Computed values

An O vacancy with one H 3.6 Å away (charge 0; as H on metal; the missing O was bonded to 1 In, 1 Ga and 1 Zn; the metals nearest to the vacant site are In at 1.9 Å, In at 2.0 Å, In at 2.1 Å, In at 3.3 Å and In at 3.8 Å) in amorphous indium gallium zinc oxide with an atomic ratio of In:Ga:Zn = 2:1:2 was studied in HSE06 on r2SCAN geometries (remark: not checked against measurements; a learned potential made the glass; this form is never the stable one in HSE06), where its standard deviation of the whole ESR pattern from In, Ga and H hyperfine splittings equals 223.5 mT, its standard deviation of the whole ESR pattern from In, Ga and H hyperfine splittings (without the nucleus that adds most) equals 82.3 mT and its participation ratio of the spin (as a share of a cell of about 160 atoms) equals 0.066.
Within r2SCAN, an O vacancy holding one H (charge 0; as H on metal; the missing O was bonded to 3 In; nearest metals In at 2.0 Å, In at 2.0 Å, In at 2.3 Å, Zn at 2.8 Å and Zn at 3.0 Å) in amorphous indium gallium zinc oxide with an atomic ratio of In:Ga:Zn = 4:2:3 (remark: not checked against measurements; a learned potential made the glass; it may ionize in a larger cell; this form is never the stable one in HSE06) is found to have a standard deviation of the whole ESR pattern from In, Ga and H hyperfine splittings of 42.1 mT, a standard deviation of the whole ESR pattern from In, Ga and H hyperfine splittings (without the nucleus that adds most) of 28.0 mT and a participation ratio of the spin (as a share of a cell of about 170 atoms) of 0.051.
An O vacancy holding one H (charge 0; as H on metal; the missing O was bonded to 1 In, 1 Ga and 1 Zn; nearest metals Zn at 2.3 Å, Ga at 2.4 Å, In at 2.6 Å, Ga at 2.9 Å and Zn at 3.1 Å) in amorphous indium gallium zinc oxide with an atomic ratio of In:Ga:Zn = 1:4:1 was studied in LAK on r2SCAN geometries (remark: not checked against measurements; a learned potential made the glass; this form is never the stable one in HSE06), where its standard deviation of the whole ESR pattern from In, Ga and H hyperfine splittings equals 97.0 mT, its standard deviation of the whole ESR pattern from In, Ga and H hyperfine splittings (without the nucleus that adds most) equals 6.2 mT and its participation ratio of the spin (as a share of a cell of about 170 atoms) equals 0.036.
An O vacancy holding one H (charge 0; as H on metal; the missing O was bonded to 1 In and 3 Ga; nearest metals Ga at 1.4 Å, Ga at 2.2 Å, In at 2.3 Å, Ga at 2.7 Å and Ga at 3.3 Å) in indium gallium oxide (amorphous, 1 In per 2 Ga) was studied in LAK on r2SCAN geometries (remark: not checked against measurements; a learned potential made the glass; it may ionize in a larger cell; this form is never the stable one in HSE06), where its standard deviation of the whole ESR pattern from In, Ga and H hyperfine splittings equals 579.3 mT, its standard deviation of the whole ESR pattern from In, Ga and H hyperfine splittings (without the nucleus that adds most) equals 38.4 mT and its participation ratio of the spin (as a share of a cell of about 180 atoms) equals 0.034.
An O vacancy holding one H (charge 0; as H on metal; the missing O was bonded to 4 Ga; nearest metals Ga at 1.7 Å, Ga at 2.2 Å, Ga at 2.2 Å, Ga at 2.3 Å and Ga at 3.4 Å) in amorphous Ga₂O₃ was studied in r2SCAN (remark: not checked against measurements; a learned potential made the glass; this form is never the stable one in HSE06), where its standard deviation of the whole ESR pattern from In, Ga and H hyperfine splittings equals 195.0 mT, its standard deviation of the whole ESR pattern from In, Ga and H hyperfine splittings (without the nucleus that adds most) equals 10.0 mT and its participation ratio of the spin (as a share of a cell of about 180 atoms) equals 0.020.
Within r2SCAN, an O vacancy holding one H (charge 0; as H on metal; the missing O was bonded to 2 Ga and 1 Zn; nearest metals Ga at 1.8 Å, Zn at 2.0 Å, Ga at 2.4 Å, Ga at 2.6 Å and Zn at 3.2 Å) in gallium zinc oxide (amorphous, 2 Ga per 1 Zn) (remark: not checked against measurements; a learned potential made the glass; it may ionize in a larger cell; this form is never the stable one in HSE06) is found to have a standard deviation of the whole ESR pattern from In, Ga and H hyperfine splittings of 93.9 mT, a standard deviation of the whole ESR pattern from In, Ga and H hyperfine splittings (without the nucleus that adds most) of 5.7 mT and a participation ratio of the spin (as a share of a cell of about 170 atoms) of 0.041.
Within r2SCAN, an O vacancy holding one H (charge 0; as H on metal; the missing O was bonded to 1 In and 3 Zn; nearest metals Zn at 1.9 Å, Zn at 2.2 Å, Zn at 2.2 Å, In at 2.7 Å and Zn at 3.1 Å) in indium zinc oxide (amorphous, 1 In per 5 Zn) (remark: not checked against measurements; a learned potential made the glass; it may ionize in a larger cell; this form is never the stable one in HSE06) is found to have a standard deviation of the whole ESR pattern from In, Ga and H hyperfine splittings of 241.1 mT, a standard deviation of the whole ESR pattern from In, Ga and H hyperfine splittings (without the nucleus that adds most) of 15.2 mT and a participation ratio of the spin (as a share of a cell of about 150 atoms) of 0.073.
Within LAK on r2SCAN geometries, an O vacancy holding one H (charge 0; as H on metal; the missing O was bonded to 2 Ga and 1 Zn; nearest metals Ga at 1.7 Å, Ga at 1.8 Å, Zn at 2.0 Å, Zn at 3.8 Å and In at 3.8 Å) in amorphous InGaZnO₄ (remark: not checked against measurements; a learned potential made the glass; it may ionize in a larger cell; this form is never the stable one in HSE06) is found to have a standard deviation of the whole ESR pattern from In, Ga and H hyperfine splittings of 89.8 mT, a standard deviation of the whole ESR pattern from In, Ga and H hyperfine splittings (without the nucleus that adds most) of 6.0 mT and a participation ratio of the spin (as a share of a cell of about 170 atoms) of 0.035.